Computed values

Task: estimate the transition-state theory on rev-vdW-DF2//r²SCAN+rVV10 result for the reaction O-H* + MoO2Cl2 → O-MoO2Cl* + HCl (first ligand exchange) on Si(111), with one OH on each top Si atom (1.15 nm² cell) (remark: r2SCAN+rVV10 missed its lab check on barriers).
Answer: log10 of the gas-surface reaction rate in s⁻¹ per free site at a reactant gas pressure of 1 Torr and 100 °C 1.4, log10 of the gas-surface reaction rate in s⁻¹ per free site at a reactant gas pressure of 1 Torr and 200 °C 1.1, log10 of the gas-surface reaction rate in s⁻¹ per free site at a reactant gas pressure of 1 Torr and 300 °C 0.9, log10 of the gas-surface reaction rate in s⁻¹ per free site at a reactant gas pressure of 1 Torr and 400 °C 0.8, common logarithm of the rate constant in s⁻¹ for the adsorbed reactant to cross the barrier at 100 °C 3.9 and common logarithm of the rate constant in s⁻¹ for the adsorbed reactant to cross the barrier at 200 °C 5.9

Q: What does transition-state theory on HSE06-D3(BJ)//r²SCAN+rVV10 with a CCSD(T) cluster correction give for the etch step (*O)SiF3 + CHF3(g) → *OCHF2 + SiF4(g) (CHF3 breaking the last Si-O back bond; once the site has reacted with 2 HF) on F-terminated α-cristobalite SiO2(101) (4.9 F nm⁻²) (A_cell = 1.63 nm²) (remark: r2SCAN+rVV10 missed its lab check on barriers)?
A: The log₁₀[r(1 Torr, 25 °C)/s⁻¹] for reaction from the gas phase (r per free site) is -45.1, the log₁₀[r(1 Torr, 250 °C)/s⁻¹] for reaction from the gas phase (r per free site) is -25.4, the log₁₀[r(1 Torr, 600 °C)/s⁻¹] for reaction from the gas phase (r per free site) is -14.7, the log10 of the rate constant in s⁻¹ for passage from the adsorbed state through the TS at 25 °C is -36.5 and the log10 of the rate constant in s⁻¹ for passage from the adsorbed state through the TS at 250 °C is -16.1.